DFT results

Crystal & Functional & Valence offset (film less substrate) [eV] & Conduction offset (film less substrate) [eV] \\
\hline
Fm-3m SrO(100) on P42/nmc ZrO2(001), fit 2 & r2SCAN+rVV10 with HSE06 band edges & 2.40 & 1.48 \\